Calculated properties

Formula	System	Method	Remark	Log10 of the uptake rate on W(110) over that on SiO2 (150 °C)	Log10 of the uptake rate on W(110) over that on SiO2 (250 °C)	Log10 of the uptake rate on W(110) over that on SiO2 (350 °C)
bare W(110) vs. a-SiO2 (4.1 OH/nm²)	initial uptake of trimethylaluminium after the inhibitor bis(dimethylamino)dimethylsilane (100 Pa; a layer with a one-molecule gap in each cell wherever it stays), under 10 Pa of precursor	transition-state theory on r2SCAN+rVV10 (no better than guessing on published processes)	this method missed its lab check on sticking probabilities; first steps on ideal surfaces, not a film's selectivity; one patch of a glass that a learned potential made; the slab has a lower form; this approach missed its lab check on selectivity; uptake on SiO2 may be too high; uptake on W(110) may be too high	0.4	1.1	1.6